HfO2 in Pca21, F on O's site next to interstitial H | PBE0 | binding energy (positive if they attract) (F_O(+1) + H_i(+1) → F_O–H_i(+2)) -0.10 eV | binding energy (positive if they attract) (F_O(+1) + H_i(-1) → F_O–H_i(0)) 0.38 eV | binding energy (positive if they attract) (F_O(-1) + H_i(-1) → F_O–H_i(-2)) 0.74 eV
diamond cubic Si in Fd-3m, Se on Si's site next to interstitial Ni | DFT-r2SCAN | binding energy (positive if they attract) (Se_Si(+2) + Ni_i(0) → Se_Si–Ni_i(+2)) -0.05 eV | binding energy (positive if they attract) (Se_Si(+1) + Ni_i(0) → Se_Si–Ni_i(+1)) 0.03 eV | binding energy (positive if they attract) (Se_Si(0) + Ni_i(0) → Se_Si–Ni_i(0)) 0.18 eV
β-Ga2O3 in C2/m, monoclinic, complex of substitutional F on the O site and substitutional Mg on the Ga site | PBE0 | binding energy (positive if they attract) (F_O(+1) + Mg_Ga(0) → F_O–Mg_Ga(+1)) 0.44 eV | binding energy (positive if they attract) (F_O(+1) + Mg_Ga(-1) → F_O–Mg_Ga(0)) 0.75 eV
ZnGaInO4 in P2/m, monoclinic, complex of substitutional Sn on the In site and a vacant In site, chemically ordered alloy | DFT-HSE06 | binding energy (positive if they attract) (Sn_In(+1) + v_In(-2) → Sn_In–v_In(-1)) 1.00 eV | binding energy (positive if they attract) (Sn_In(+1) + v_In(-3) → Sn_In–v_In(-2)) 1.22 eV
monoclinic ZrO2, complex of substitutional C on the O site and substitutional Mg on the Zr site | DFT-r2SCAN (remark: C_O(+6) may not be converged) | binding energy (positive if they attract) (C_O(+6) + Mg_Zr(-2) → C_O–Mg_Zr(+4)) 3.35 eV
rutile GeO2 in P42/mnm, N on O's site next to Si on Ge's site | DFT-HSE06 (remark: N_O–Si_Ge(+4) has rearranged away from the named sites; the host may rearrange around N_O(+4)) | binding energy (positive if they attract) (N_O(+4) + Si_Ge(0) → N_O–Si_Ge(+4)) 1.71 eV
ZnO, complex of substitutional Ag on the Zn site and substitutional Al on the Zn site | DFT-HSE06 | binding energy (positive if they attract) (Ag_Zn(0) + Al_Zn(+1) → Ag_Zn–Al_Zn(+1)) 0.19 eV | binding energy (positive if they attract) (Ag_Zn(-1) + Al_Zn(+1) → Ag_Zn–Al_Zn(0)) 0.61 eV
alpha-quartz SiO2, complex of substitutional Al on the Si site and substitutional S on the O site | PBE0 (remark: Al_Si–S_O(+3) may not be converged; S_O(+2) may not be converged; the host may rearrange around S_O(+2)) | binding energy (positive if they attract) (Al_Si(+1) + S_O(+2) → Al_Si–S_O(+3)) 4.04 eV
h-BN, complex of a H interstitial and a H interstitial | DFT-r2SCAN (remark: H_i–H_i(+2) is lower with its parts further apart) | binding energy (positive if they attract) (H_i(+1) + H_i(+1) → H_i–H_i(+2)) -1.03 eV
corundum (Al2O3), complex of substitutional Si on the Al site and substitutional Zr on the Al site | DFT-r2SCAN (remark: some electrons of Si_Al–Zr_Al(-3) may be the host's own; some electrons of Si_Al(-2) may be the host's own) | binding energy (positive if they attract) (Si_Al(-2) + Zr_Al(-1) → Si_Al–Zr_Al(-3)) 1.81 eV
AlN, complex of substitutional Mg on the Al site and substitutional Mg on the Al site | DFT-HSE06 | binding energy (positive if they attract) (Fermi level at the valence band's top) 0.17 eV | binding energy (positive if they attract) (Fermi level at mid-gap) -0.62 eV | binding energy (positive if they attract) (Fermi level at the conduction band's bottom) -0.62 eV | binding energy (positive if they attract) (between neutral defects) 0.13 eV
cubic Y2O3, complex of substitutional Al on the Y site and substitutional Si on the Y site | DFT-HSE06 (remark: the host may rearrange around Al_Y–Si_Y(+3)) | binding energy (positive if they attract) (Fermi level at the host's own trapped hole's level) 0.19 eV
4H-SiC, complex of substitutional Ge on the Si site and Si on the C site | DFT-HSE06 (remark: Ge_Si–Si_C(0) can rearrange into a lower defect) | binding energy (positive if they attract) (Ge_Si(0) + Si_C(0) → Ge_Si–Si_C(0)) 0.10 eV
ordered Hf0.5Zr0.5O2 in Pc, monoclinic, complex of substitutional Al on the Zr site and substitutional Mg on the Hf site, chemically ordered alloy | PBE0 (remark: the host may rearrange around Al_Zr–Mg_Hf(0); Al_Zr–Mg_Hf can rearrange into a lower defect; the host may rearrange around Mg_Hf(0)) | binding energy (positive if they attract) (Al_Zr(0) + Mg_Hf(0) → Al_Zr–Mg_Hf(0)) 1.33 eV
zinc-blende SiGe in F-43m, B on Si's site next to P on Ge's site, an ordered alloy | DFT-r2SCAN (remark: B_Si–P_Ge(0) can rearrange into a lower defect; B_Si(-1) can rearrange into a lower defect) | binding energy (positive if they attract) (B_Si(-1) + P_Ge(+1) → B_Si–P_Ge(0)) 0.32 eV
rhombohedral perovskite AlLaO3, complex of substitutional F on the O site and substitutional Sr on the La site | DFT-HSE06 | binding energy (positive if they attract) (between neutral defects) 5.39 eV